According to LDA, RuPSe (space group P2₁/c) has a calculated band gap of 0.24 eV.